LaIrIn2 (Cmcm), (010) surface, 5.1 Å film
functional: PBEsol
calculated band gap: 0.0 eV

Hf4SeS (P-6m2), Zr substituting for Hf (3-fold site), 1 in 16
functional: PBEsol
substitution energy: -0.1 eV

(100) LaPd₆Te₂ surface (I4mm, #107), 6.2 Å thin film
functional: r2SCAN
surface energy: 0.9 J/m²

Li2WO4 (R-3)
functional: r2SCAN
static dielectric constant: 5
lab value: static permittivity 5.5 (rhombohedral, ceramic, microwave frequency)

WMo₄Se₁₀ (Cm, #8), 2D form, 1 layer thick
functional: rVV10
cleavage energy: 0.5 J/m²

Mg₂PdZn₅ (I4/mmm, #139), Mn replacing Mg, 1/8 substitution
functional: r2SCAN
remark: doubtful: the k-mesh, or the interpolation on it, may be too coarse
lattice constant a: 5.535 Å
lattice constant c: 7.877 Å

Ba₂ZnSi₃ (Fmmm, #69), neutral vacant Ba site (next to 8 Si and 4 Zn), 24 atoms per supercell, pure elements as reference
functional: HSE06
remark: doubtful: it includes the strain energy of another functional's geometry
formation energy: 2.3 eV

Sr₃BeN₂O (P4/mmm, #123), Mg replacing Be, 1/4 substitution
functional: r2SCAN
lattice constant a: 3.769 Å
lattice constant c: 8.738 Å
mean distance from the doped site to its 2 nearest neighbours: 1.904 Å
change in volume per atom: 3.186 %

(100) BaZnO₂ surface (Pna2₁, #33), 12.6 Å thin film
functional: HSE06
electron affinity: 0.7 eV

(001) ScTi₅Co₆ surface (Immm, #71), 6.3 Å thin film
functional: PBEsol
net magnetic moment: 0.0 μB per atom

powellite (CaMoO₄), (001) facet, 5.7 Å thin film
functional: WC
ionization potential: 7.3 eV

pyrite-type SnO2 (Pa-3), Lu substituting for Sn, 1 in 8
functional: r2SCAN
net spin moment of the cell: 1 μB
largest spin moment on one atom: 0.082 μB